First-principles data

triclinic Lu7GeNb7WO32 (P1) | r2SCAN | bulk modulus K: 141 GPa
triclinic CaAl2SiO6 (P-1) | r2SCAN | G-modulus: 83 GPa | Young's modulus: 209 GPa
tetragonal Pd2Hg2Al (I4/mmm) | r2SCAN | ρ_calc: 12.27 g/cm³ | energy above the convex hull of competing phases: 40 meV per atom | energy of cohesion: 3.00 eV/atom | DOS at the Fermi level: 0.31 per eV per atom
monoclinic NbNCl2 (C2/m) | r²SCAN+rVV10 | ρ_calc: 3.52 g/cm³ | energy above the convex hull of competing phases: -8 meV per atom | energy of cohesion: 4.96 eV/atom
WSi2 (Fddd) | r2SCAN | ρ_calc: 9.95 g/cm³ | energy above the convex hull of competing phases: 133 meV per atom | energy of cohesion: 5.95 eV/atom | DOS at the Fermi level: 0.23 per eV per atom [experiment: WSi2 (tetragonal, I4/mmm): density = 9.87 g/cm³ (theoretical density)]
Al8SnO14 (C2/m) | r2SCAN | computed band gap: 2.89 eV
tetragonal CsMgAs (P4/nmm) | r2SCAN | cell volume per atom: 31.1 Å³ per atom
Tl2Ba5Fe5(SO4)12 (P-1) | r²SCAN+U | ρ_calc: 4.20 g/cm³ | energy above the convex hull of competing phases: 43 meV per atom
Zn3Ga10Ge3P16 (P-43n) | r2SCAN | cell volume per atom: 20.1 Å³ per atom
TlNdSe2 (R-3m) | HSE06+D3 (remark: 4f moments left out) | net spin moment: 0.00 Bohr magnetons per atom
triclinic PtTi16V7O40 (P-1) | r²SCAN+U | bulk modulus K: 185 GPa
monoclinic Mg5PtV12O36(110) surface (C2/m) | r2SCAN | E_surf: 0.84 J m⁻²
rhombohedral Ta2Co3Si (R-3m) | r2SCAN | G-modulus: 145 GPa | Young's modulus: 367 GPa
orthorhombic Rb2BeSe2(010) surface (Ibam) | r²SCAN+rVV10 | ionization potential (IP): 3.20 eV
ThW2 (Fd-3m) | r2SCAN | G-modulus: 52 GPa | Young's modulus: 142 GPa
tetragonal ZrGeAs (P4/nmm) | r2SCAN | bulk modulus K: 117 GPa